clean monoclinic HfO2(-111) surface, surface O atom (bonded to 2 Hf, and to Co of the adsorbate; level with the adsorbate-free surface's top heavy atom) beside the adsorbed product of the step CCTBA → CO* + C11H10Co2O5* (CCTBA dissociates at its Co-C bond), 0.76 nm⁻² coverage
functional: PBEsol ΔSCF on r²SCAN+rVV10 geometries
remark: its lab check passed, but had no case like this; the product may have lower forms
O 1s core-level binding energy (CLBE, from the surface's pre-adsorption vacuum level, aligned to one measured peak): 535.01 eV
O 1s chemical shift referenced to the substrate's own O 1s line: -0.65 eV